[DFT-PBEsol] CuIn3As2Se2 [P-4m2]: elastic stiffness c44 = 31.58 GPa, ν_VRH = 0.322, longitudinal acoustic velocity (polycrystalline average) = 3.985 km s⁻¹, transverse elastic wave velocity in the polycrystal = 2.041 km s⁻¹, Debye temperature from elastic constants = 229.2 K